Computed values

Within CCSD(T)//ωB97X-D3(BJ), the gas-phase dissociative ionization e⁻ + GeCp(OH) → Ge(OH)⁺ + Cp + 2 e⁻ (remark: not checked against measurements) is found to have a thermochemical threshold energy at 0 K of 9.71 eV.
surface decomposition of Mo(C6H6)* to Mo* + C6H6* over Mo(111) was studied in harmonic transition-state theory on optB88-vdW//rev-vdW-DF2 (remark: the same calculation in rev-vdW-DF2 missed its lab check on barriers; the saddle has no imaginary mode on a rigid slab; an earlier saddle may be higher), where its log10 of the forward rate constant in s⁻¹ (200 °C) equals 3.4, its log10 of the forward rate constant in s⁻¹ (300 °C) equals 5.0, its log10 of the forward rate constant in s⁻¹ (400 °C) equals 6.1 and its log10 of the backward rate constant in s⁻¹ (300 °C, per site at unit coverages) equals 8.7.
Within rev-vdW-DF2, CH3CHO* on Si-terminated IrSi(011) (setting with b < a < c) (remark: this method missed its lab check) is found to have an adsorption energy (negative if bound) of -1.67 eV and a formation energy (against CH4(g), H2O(g) and H2(g)) of 0.88 eV.
Within RPBE//r2SCAN+rVV10, the Ru(0001) surface carrying 23.8 adsorbed hydrogen atoms per nm², with no termination before adsorption (0.76 nm² cell) (remark: r2SCAN+rVV10 missed its lab check on level shifts) is found to have a work function of 4.54 eV and a change in work function from the unmodified surface of -0.26 eV.